Simulation summary

## zinc-blende AlSb
r2SCAN results
lattice constant a: 6.183 angstrom
density ρ: 4.179 g/cm³
average distance from each atom to its closest neighbor: 2.677 angstrom
average bond length from Sb to its 4 closest atoms: 2.677 angstrom
experiment: a = 6.136 Å (zincblende, 298 K), density 4.26 g/cm³ (300 K)

## rutile VO2 (P42/mnm)
PBEsol results
E_f: -2.47 eV/atom
experiment: formation enthalpy -713 kJ/mol (tetragonal)

## TiTaAlC (P-3m1), point defect Nb_Ti, 25% Nb
PW91 results
D(E) averaged from about 0.4 eV below to about 0.4 eV above EF: 0.330 states/eV per atom

## orthorhombic RuB2, point defect B_i×, 24-atom cell, B-rich
r2SCAN results
E_form: 3.14 eV